DFT results

* bare monoclinic HfO2(-111), surface Hf atom (bonded to 6 O, and to O of the adsorbate; 0.8 Å below the adsorbate-free surface's top heavy atom) beside intact adsorbed Si(OEt)4, coverage 0.76 per nm²: HSE06 ΔSCF on r2SCAN+rVV10 geometries (remark: its lab check passed, but had no case like this; its calibration, in a metal, may not carry over; less sure for a transition metal in a compound) BE(Hf 4f7/2) relative to E_vac of the surface prior to adsorption (single-line experimental calibration) 21.40 eV
* Si(100)-(2×1), with one OH and one H on each dimer, and every OH on the same side of the row, Hf atom (bonded to 4 N, and to O of the surface) of intact adsorbed Hf(NEtMe)4, coverage 0.42 per nm²: r2SCAN ΔSCF on r2SCAN+rVV10 geometries (remark: its lab check passed, but had no case like this; the surface is metastable, as it has a lower form; its calibration, in a metal, may not carry over; at best metastable, as a reacted form is lower; less sure for a transition metal in a compound) BE(Hf 4f7/2) relative to E_vac of the surface prior to adsorption (single-line experimental calibration) 19.95 eV
* W(110) with half a monolayer of O adsorbed at three-fold hollows in a (2×1) pattern, Hf atom (in Cl3Hf; bonded to 3 Cl, and to 2 O of the surface) of reacted HfCl4 (split into Cl3Hf (on O and W) and Cl (on W)), coverage 0.88 per nm²: RPBE ΔSCF on r2SCAN+rVV10 geometries (remark: its lab check passed, but had no case like this; its calibration, in a metal, may not carry over; other products may be lower; less sure for a transition metal in a compound) Hf 4f7/2 binding energy (referenced to the Fermi level, calibrated to one measured line) 16.37 eV
* amorphous Si₃N₄ surface with F and NH densities of 4.3 and 4.3 nm⁻², respectively, Hf atom (bonded to 4 N, and to N of the surface) of intact adsorbed Hf(NMe2)4, coverage 0.86 per nm²: r2SCAN ΔSCF on r2SCAN+rVV10 geometries (remark: its lab check passed, but had no case like this; one small patch, and a learned potential made the glass; the surface is metastable, as it has a lower form; its calibration, in a metal, may not carry over; less sure for a transition metal in a compound) BE(Hf 4f7/2) relative to E_vac of the surface prior to adsorption (single-line experimental calibration) 20.72 eV